## ilmenite nickel titanate(11-20) surface, thickness t = 10.0 Å
HISS results
remark: not the ground state
calculated band gap E_g: 4.45 eV